Calculated properties

thermal ALD of CoSi2 on Co/Si-terminated CoSi2(110) from Co(iPr-amd)2, then SiHCl3, then H2, doses: 10 Pa for 2 s then 100 Pa for 10 s then 100 Pa for 10 s, with 5 s purges, iPr-amd: N,N'-diisopropylacetamidinate | a mean-field microkinetic model on r2SCAN+rVV10//rev-vdW-DF2 (worse than guessing on published processes) (remark: this model missed its lab check; the precursor already loosens a ligand as it lands; the model has no sink for the precursor's carbon, so any that stays limits growth; some by-products' volatility is assumed; the precursor may be bound too weakly, as this method favours another spin; no growth of CoSi2, with solid Si3N4 favoured; that may be false, as this functional puts deposition too far uphill) | net Co growth per cycle (100 °C) 0.00 atoms/nm² | net Si growth per cycle (100 °C) 0.00 atoms/nm² | net Co growth per cycle (200 °C) 0.00 atoms/nm² | net Si growth per cycle (200 °C) 0.0066 atoms/nm² | net Co growth per cycle (300 °C) 0.00 atoms/nm² | net Si growth per cycle (300 °C) 0.00 atoms/nm²